First-principles data

When Ca2AsF (P-3m1) is calculated with PET-MAD-S 1.6 (machine-learned potential), the second-order elastic constant C11 is 80.92 GPa, the second-order elastic constant C12 is 16.66 GPa, the second-order elastic constant C13 is 3.46 GPa, the second-order elastic constant C33 is 95.91 GPa and the second-order elastic constant C44 is -19.34 GPa.
When the Ru-Ni-Co compound RuNiCo3 (I4mm) is calculated with PET-OMat-S (machine-learned potential), the second-order elastic constant C11 is 147.5 GPa, the second-order elastic constant C12 is 215.1 GPa, the second-order elastic constant C13 is 173.3 GPa, the second-order elastic constant C33 is 259.0 GPa and the second-order elastic constant C44 is 125.7 GPa.
When CuScF4 (copper scandium fluoride) (R-3m) is calculated with SevenNet-0 (machine-learned potential), the second-order elastic constant C11 is 120.4 GPa, the second-order elastic constant C12 is 72.96 GPa, the second-order elastic constant C13 is 47.56 GPa, the second-order elastic constant C33 is 81.97 GPa and the second-order elastic constant C44 is -122.1 GPa.
We ran SevenNet-0 (machine-learned potential) on Na2LiFeF6 (sodium lithium iron fluoride) (P-3m1) and found that its second-order elastic constant C11 is 28.38 GPa, its second-order elastic constant C12 is -3.96 GPa, its second-order elastic constant C13 is -5.64 GPa, its second-order elastic constant C33 is 85.36 GPa and its second-order elastic constant C44 is -12.34 GPa.
When Ca2ZrTiO6 (calcium zirconium titanium oxide) (P4mm) is calculated with SevenNet-0 (machine-learned potential) (remark: doubtful: it relaxed to a cell whose proportions differ from the given one's by over 8%), the second-order elastic constant C11 is 181.1 GPa, the second-order elastic constant C12 is 46.11 GPa, the second-order elastic constant C13 is 59.31 GPa, the second-order elastic constant C33 is 48.04 GPa and the second-order elastic constant C44 is -29.91 GPa.
When IrNiSi (iridium nickel silicide) (F-43m) is calculated with LDA (remark: doubtful: the cell is unstable against strain in DFT), the second-order elastic constant C11 is 236.9 GPa, the second-order elastic constant C12 is 231.6 GPa and the second-order elastic constant C44 is -35.71 GPa.
When YGaP2 (P-4m2) is calculated with PBE, the second-order elastic constant C11 is 95.01 GPa, the second-order elastic constant C12 is 26.49 GPa, the second-order elastic constant C13 is 49.00 GPa, the second-order elastic constant C33 is 106.6 GPa and the second-order elastic constant C44 is -4.82 GPa.
When CuCdSn2O6 (copper cadmium tin oxide) (R3) is calculated with MACE-MPA-0 (machine-learned potential), the second-order elastic constant C11 is 218.3 GPa, the second-order elastic constant C12 is 139.9 GPa, the second-order elastic constant C13 is 80.27 GPa, the second-order elastic constant C33 is 153.4 GPa and the second-order elastic constant C44 is -12.86 GPa.
When SbGaN2 (P-4m2) is calculated with LDA (remark: doubtful: the cell is unstable against strain in DFT), the second-order elastic constant C11 is 178.8 GPa, the second-order elastic constant C12 is 72.37 GPa, the second-order elastic constant C13 is 125.0 GPa, the second-order elastic constant C33 is 218.4 GPa and the second-order elastic constant C44 is -244.2 GPa.
We ran r²SCAN+rVV10 on the Ru-Ir compound RuIr (Pm-3m) (remark: doubtful: the cell is unstable against strain in DFT) and found that its second-order elastic constant C11 is 127.5 GPa, its second-order elastic constant C12 is 350.4 GPa and its second-order elastic constant C44 is 177.3 GPa.
When NaKO (sodium potassium oxide) (F-43m) is calculated with SevenNet-0 (machine-learned potential), the second-order elastic constant C11 is 81.64 GPa, the second-order elastic constant C12 is 10.13 GPa and the second-order elastic constant C44 is -1.15 GPa.
We ran PBE on the In-Cu-Sn compound In2CuSn (Fm-3m) (remark: doubtful: the cell is unstable against strain in DFT) and found that its second-order elastic constant C11 is 35.86 GPa, its second-order elastic constant C12 is 51.72 GPa and its second-order elastic constant C44 is -16.22 GPa.
We ran PET-OMat-S (machine-learned potential) on the Ni-Cu-Al compound NiCuAl2 (P4mm) and found that its second-order elastic constant C11 is 122.4 GPa, its second-order elastic constant C12 is 133.9 GPa, its second-order elastic constant C13 is 98.06 GPa, its second-order elastic constant C33 is 225.5 GPa and its second-order elastic constant C44 is 92.33 GPa.
When LiCuF2 (lithium copper fluoride) (P4/mmm) is calculated with SevenNet-l3i5 (machine-learned potential) (remark: doubtful: it relaxed to a cell whose proportions differ from the given one's by over 8%), the second-order elastic constant C11 is 92.20 GPa, the second-order elastic constant C12 is 68.61 GPa, the second-order elastic constant C13 is 79.39 GPa, the second-order elastic constant C33 is 110.8 GPa and the second-order elastic constant C44 is 18.87 GPa.
When ordered Ge1.5Sn1.5C (R3m) is calculated with PET-OMat-S (machine-learned potential), the second-order elastic constant C11 is 110.1 GPa, the second-order elastic constant C12 is 50.22 GPa, the second-order elastic constant C13 is 23.63 GPa, the second-order elastic constant C33 is 114.0 GPa and the second-order elastic constant C44 is -7.58 GPa.
We ran LDA on B2 TaRu (remark: doubtful: the cell is unstable against strain in DFT) and found that its second-order elastic constant C11 is 174.4 GPa, its second-order elastic constant C12 is 338.3 GPa and its second-order elastic constant C44 is 89.25 GPa.
We ran PET-OMAD-S (machine-learned potential) on Cs2Cd2Cl3Br3 (P-6m2) and found that its second-order elastic constant C11 is 25.66 GPa, its second-order elastic constant C12 is 8.90 GPa, its second-order elastic constant C13 is 5.92 GPa, its second-order elastic constant C33 is 32.80 GPa and its second-order elastic constant C44 is -1.12 GPa.
When ZrSi5C6 (P3m1) is calculated with PET-OMAD-S (machine-learned potential) (remark: doubtful: the cell is unstable against strain in DFT), the second-order elastic constant C11 is 383.5 GPa, the second-order elastic constant C12 is 105.1 GPa, the second-order elastic constant C13 is 73.22 GPa, the second-order elastic constant C33 is 446.1 GPa and the second-order elastic constant C44 is -307.8 GPa.
We ran MACE-MPA-0 (machine-learned potential) on Zn4Bi2S (zinc bismuth sulfide) (P4/mmm) and found that its second-order elastic constant C11 is 74.12 GPa, its second-order elastic constant C12 is 24.77 GPa, its second-order elastic constant C13 is 20.24 GPa, its second-order elastic constant C33 is 96.70 GPa and its second-order elastic constant C44 is 7.48 GPa.
When SnZn4O5 (tin zinc oxide) (R3m) is calculated with MACE-MPA-0 (machine-learned potential), the second-order elastic constant C11 is 128.1 GPa, the second-order elastic constant C12 is 108.8 GPa, the second-order elastic constant C13 is 56.61 GPa, the second-order elastic constant C33 is 180.3 GPa and the second-order elastic constant C44 is -38.80 GPa.
We ran rSCAN on the Ni-Pt compound NiPt (Pm-3m) (remark: doubtful: the cell is unstable against strain in DFT) and found that its second-order elastic constant C11 is 212.2 GPa, its second-order elastic constant C12 is 256.9 GPa and its second-order elastic constant C44 is 143.1 GPa.
We ran GFN1-xTB (tight binding) on beta-Ti (remark: doubtful: the cell is unstable against strain in DFT) and found that its second-order elastic constant C11 is 105.7 GPa, its second-order elastic constant C12 is 147.5 GPa and its second-order elastic constant C44 is 92.44 GPa.
When cuprite-type Ag2O (Pn-3m) is calculated with PET-OMAD-S (machine-learned potential), the second-order elastic constant C11 is 79.62 GPa, the second-order elastic constant C12 is 86.72 GPa and the second-order elastic constant C44 is -2.70 GPa.
When Ag2CdTiO4 (silver cadmium titanium oxide) (P-3m1) is calculated with MACE-MPA-0 (machine-learned potential), the second-order elastic constant C11 is 130.9 GPa, the second-order elastic constant C12 is 63.79 GPa, the second-order elastic constant C13 is 84.13 GPa, the second-order elastic constant C33 is 254.4 GPa and the second-order elastic constant C44 is -0.04 GPa.